Simulation summary

## Fe4Ga3Ge (R3)
MACE-MPA-0 (machine-learned potential) results
volume: 13 Å³/atom